Simulation summary

formula & symmetry & system & theory & work function [eV] \\
\hline
Ir$_8$In (110) surface & I4/mmm & slab thickness = 11.6 Å & DFT (LDA) & 5.50 \\
CaIrP (110) surface & I4$_1$md & slab thickness = 11.7 Å & DFT-r2SCAN & 3.68 \\
ZrCuSn & P63mc & (11-20) surface, 6.6 Å film & DFT-r2SCAN & 4.25 \\
NbNi3 & - & (0001) film, about 13 Å thick, with Ta for the outermost Nb & DFT-PBEsol & 5.08 \\